{"compound": "Zn4WO7", "space_group": "F-43m", "system": "+2% biaxial strain in the (111) plane", "method": "SevenNet-l3i5 (machine-learned potential)", "elastic strain energy [meV atom⁻¹]": 6.761, "⟨σ∥⟩ (tension positive) [GPa]": 3.978}
{"compound": "platinum disulfide (PtS2)", "system": "atomically thin sheet, +1.2% biaxial strain in its plane", "method": "PBE", "elastic strain energy [meV atom⁻¹]": 3.458, "avg. in-plane σ2D (tension > 0) [N/m]": 1.283}